Computed values

H interstitial in amorphous In-Zn-O (In:Zn = 1:5), 150-atom model no. 3, E_F = E_CBM, chemical potential from ½H2 by DD-PBE0 (remark: a learned potential made the glass; the activation energy is too high, to judge by measurements) → lowest formation energy plus long-range migration barrier (charge +1) 0.44 eV
reaction Co(CH3N(CH3)CH2CHN(CH3)CH3)Cl* → Co(CH3N(CH3)CH2CHN(CH3)CH3)* + Cl* on Co(0001) by harmonic transition-state theory on optB88-vdW//rev-vdW-DF2 (remark: the same calculation in rev-vdW-DF2 missed its lab check on barriers) → log10 of the forward rate constant in s⁻¹ (200 °C) 11.4, log10 of the forward rate constant in s⁻¹ (300 °C) 11.6, log10 of the forward rate constant in s⁻¹ (400 °C) 11.8, log10 of the backward rate constant in s⁻¹ (300 °C, per site at unit coverages) 10.0
gaseous COS, name: carbonyl sulfide by binary-encounter-Bethe (BEB) theory on Hartree-Fock orbitals with an ωB97M-V threshold (remark: not checked against measurements) → total electron-impact ionization cross section at 12 eV 0.173 Å², total electron-impact ionization cross section at 15 eV 0.842 Å², total electron-impact ionization cross section at 20 eV 1.91 Å², total electron-impact ionization cross section at 30 eV 3.74 Å², total electron-impact ionization cross section at 50 eV 5.33 Å², total electron-impact ionization cross section at 70 eV 5.73 Å²
tetragonal (P42/nmc) Hf0.5Zr0.5O2 with Al on 6.25% of the cation sites and compensating vacancies on 1.56% of the O sites, stress-free, one quasi-random Hf15Zr15Al2O63 cell by DFT (PBEsol) (remark: the same calculation in r2SCAN+rVV10 missed its lab check) → energy relative to the polar Pca21 phase 15.1 meV per formula unit
second transition state in the aqueous cleavage of the Si-N bond of Si(OH)-NH at a corner of the cage Si4(NH)6, whose other corners bear H (a cluster model of silicon nitride) by F⁻, 3 further explicit waters, etchant at 1 mol/L, associative path; at this point: H transfer by B3LYP-D4/C-PCM → Si-N distance (bond to the leaving group) 1.943 Å, magnitude of the imaginary frequency 862 cm-1
amorphous In-Ga-Zn oxide (In:Ga:Zn = 3:2:1), O atom (bonded to 3 In; 3.15 Å from the defect) at an O vacancy holding one H (charge +1; as H on metal; the missing O was bonded to 2 In, 1 Ga and 1 Zn; nearest metals Ga at 1.9 Å, Zn at 2.5 Å, In at 2.7 Å, In at 3.1 Å and In at 3.6 Å) by LAK on r2SCAN geometries (remark: such values missed their lab check; a learned potential made the glass) → quadrupole coupling C_Q of ¹⁷O 5.13 MHz
gas-phase reaction B(CH2Ph)Cl2 → BCl2 + CH2Ph by a collision-limit estimate on CCSD(T)//PBE0-D3(BJ) (remark: not checked against measurements) → log10 of an upper bound on the high-pressure rate constant in s⁻¹ (200 °C) -22.7, log10 of an upper bound on the high-pressure rate constant in s⁻¹ (300 °C) -15.3, log10 of an upper bound on the high-pressure rate constant in s⁻¹ (400 °C) -10.1
a-In–Ga–Zn–O with cation ratio In:Ga:Zn = 1:3:6, O atom (bonded to 1 Ga and 3 Zn; 3.95 Å from the defect) at an O vacancy (charge +2; the missing O was bonded to 1 In, 1 Ga and 1 Zn; nearest metals Ga at 2.3 Å, Zn at 2.4 Å, In at 2.5 Å, Ga at 2.7 Å and Zn at 3.2 Å) by r2SCAN meta-GGA (remark: such values missed their lab check; a learned potential made the glass) → quadrupole coupling C_Q of ¹⁷O -0.90 MHz, field-gradient asymmetry η 0.37
substrate-free brookite-type TiO2 film ((100) orientation, 6 cation layers), Miller indices referred to a 9.2 × 5.4 × 5.1 Å cell, 1 HF adsorbed per 28 Å² surface cell on each side by r2SCAN+rVV10 (remark: not checked against measurements) → surface energy (mean of both faces, relative to the crystal and free HF at 0 K) 0.35 J/m2, energy change from the bare film (per HF taken up, negative if favorable) -1.783 eV
reaction Ru(cymene)* → Ru* + cymene* on Ru(0001), cymene: p-cymene by harmonic transition-state theory on rev-vdW-DF2 (remark: this method missed its lab check on barriers; the saddle has no imaginary mode on a rigid slab) → log10 of the forward rate constant in s⁻¹ (200 °C) 5.0, log10 of the forward rate constant in s⁻¹ (300 °C) 6.1, log10 of the forward rate constant in s⁻¹ (400 °C) 7.0, log10 of the backward rate constant in s⁻¹ (300 °C, per site at unit coverages) 3.7
first intermediate in the aqueous cleavage of the Nb-N bond of NbO(OH)2-NHNbO(OH)2 (a cluster model of the oxidised surface of a nitride of Nb) by H3PO4, 3 further explicit waters, etchant at 1 mol/L, a path on which the metal first binds the new group; at this point: with the bond whole and a new group other than water on the metal by B3LYP-D4/C-PCM → Nb-N distance (bond to the leaving group) 2.146 Å
structurally amorphous RuSi, melt-quench model, fixed atomic positions by PBEsol + Kubo-Greenwood (remark: the same calculation in r2SCAN missed its lab check on glasses; the true value may be far higher, owing to localization; a learned potential made the glass) → residual resistivity 370 μΩ cm
bare Ir(111), ordered monolayer of the phosphonic acid C8H19O3P (R-PO(OH)2 → RPO3H* + ½ H2, R = octyl), 4.49 molecules per nm², 2 per cell by BEEF-vdW on rev-vdW-DF2 geometries (remark: not checked against measurements; a thicker slab probably binds a little more strongly) → reaction energy per molecule (from the uncoated surface and the gas, negative if favourable) -1.27 eV
Ge-I, substitutional selenium atom (Se_Ge) by DD-RSH-CAM (remark: an unsure finite-size correction; this method missed its lab check on levels) → zero phonon line (hole capture at charge 0) 0.50 eV
a-In-Zn-O (cation ratio In:Zn = 1:3), O atom (bonded to 2 In and 2 Zn; 3.15 Å from the defect) at interstitial H (charge -1; as a hydroxyl; nearest metals Zn at 2.2 Å, In at 2.4 Å, Zn at 2.5 Å, In at 2.6 Å and Zn at 2.6 Å) by r2SCAN meta-GGA (remark: such values missed their lab check; a learned potential made the glass; it may ionize in a larger cell; metals trap two of the electrons, and in HSE06 such forms are almost never as stable as charge +1; includes a lasting rearrangement of the glass) → quadrupole coupling C_Q of ¹⁷O 3.47 MHz, field-gradient asymmetry η 0.34
gas-phase DEA channel ZnCl(OCH2CF3) + e⁻ → ZnCl + OCH2CF3⁻ by r2SCAN-D4//ωB97X-D3(BJ) (remark: not checked against measurements) → thermochemical threshold energy at 0 K 1.19 eV